Compound, Symmetry, Theory, Result
La6RuGa2, P-62m, r²SCAN, zz component of the Ru electric-field-gradient tensor in its principal axis system -1.57 ×10²¹ V/m²; (Vxx − Vyy)/Vzz at the Ru site 0.00; abs(CQ) for Ru 17.5 MHz; frequency of the uppermost Ru NQR line 5.24 MHz; zz component of the Ga electric-field-gradient tensor in its principal axis system 0.59 ×10²¹ V/m²; (Vxx − Vyy)/Vzz at the Ga site 0.00
HgGaPaBr6, P-31c, r²SCAN+rVV10, zz component of the Br electric-field-gradient tensor in its principal axis system -7.29 ×10²¹ V/m²; (Vxx − Vyy)/Vzz at the Br site 0.80; abs(CQ) for Br 54.4 MHz; frequency of the uppermost Br NQR line 30.0 MHz